{"formula": "Zr2Ga", "sg": "P63/mmc", "case": "(10-10) surface, 12.5 Å film", "xc": "DFT (LDA)", "computed band gap [eV]": 0.00, "observed": "bulk Zr2Ga (C16, I4/mcm): band gap 0 eV (a metal, no gap)"}
{"formula": "CuIn2Sn2(010) slab", "sg": "C2/c", "case": "11.5 Å film", "xc": "DFT-HSE06", "computed band gap [eV]": 0.00}
{"formula": "PdAuIn2", "sg": "P-3m1", "case": "(10-10) surface, 14.5 Å film", "xc": "DFT-r2SCAN", "computed band gap [eV]": 0.00}
{"formula": "Ta3Nb5", "sg": "P4/mmm", "xc": "DFT-r2SCAN", "computed band gap [eV]": 0.00}